First-principles data

At the HSE06-D3(BJ) level, the band of the bend of OH bonded to Si (mixed with the Si-O stretch of OH bonded to Si; motion of the slab's own bonds; the lower in wavenumber of 2 such; one mode per cell) at the reacting site before the step O-SiMe3* + SiCl4 → O-SiCl3* + SiMe3Cl (earlier: SiMe3(NMe2) binds at O-H and loses NMe2 as HNMe2) on OH-terminated α-cristobalite SiO2(101) with 4.9 single Si-OH groups per nm² (cell covering 1.6 square nanometres) (remark: such values missed their lab check in r2SCAN+rVV10) shows a harmonic wavenumber of 889 cm-1.